DFT results

compound; space group; case; theory; remark; result; lab value
NiCo2Ru; P-6m2; Fe replacing Ru (FeRu), 1 out of 9; PET-OMat-S (machine-learned potential); -; energy of substitution -0.44 eV; -
AlAuTa2; P4/mmm; (110) surface plane, film 8.1 angstroms in thickness; DFT (PBEsol); -; surface energy 2.24 J/m^2; -
ZnHgSSe; Cm; -; DFT (r2SCAN); -; directionally averaged hole effective mass (harmonic mean) 0.197 m₀; -
Cr8Mo; I4/mmm; -; DFT (PBEsol); -; "DOS within ~0.2 eV of EF 0.691 states/eV per atom; GH 127.7 GPa; VRH Young's modulus 332.3 GPa; C11 513.1 GPa; C12 162.0 GPa; C13 160.6 GPa"; -
ZrBaN2; -; (100) surface slab, t ≈ 10 Å, outermost Ba atoms replaced with Ca; hybrid DFT (HSE06); -; calculated VBM–CBM gap 2.14 eV; -
SnGe4Si; Cm; -; MACE-MPA-0 (machine-learned potential); -; enthalpy of formation 0.04 eV atom⁻¹; -
In3Ir; Cmcm; (001) surface plane, film 8.7 angstroms in thickness; optB88-vdW; -; vacuum work function 4.12 eV; -
NiMgSi; P4/nmm; neutral interstitial Mg (Mg_i), 48-site supercell; DFT (r2SCAN); doubtful: a label or description may not fit the structure that was computed; DOS within ~0.4 eV of EF 0.467 states/eV per atom; -
Mg2Nb2O7; C2/m; -; SevenNet-0 (machine-learned potential); -; enthalpy of formation -2.67 eV atom⁻¹; -
SrPtO3; Cmcm; (110) surface, 6.1 Å film; HISS+SOC; -; calculated VBM–CBM gap 2.44 eV; -
Nb4Co3Ni3Al2; Pm; -; hybrid DFT (HSE06); -; enthalpy of formation -0.12 eV atom⁻¹; -
trirutile Ta2ZnO6; -; C replacing O (CO) (site 1 of 2), 4.17% C doping; DFT (r2SCAN); -; "calculated largest Eg near the Fermi energy 1.054 eV; calculated energy of the lowest unoccupied state relative to the highest occupied state 1.054 eV"; undoped Ta2ZnO6 (Pbcn): band gap 4.36 eV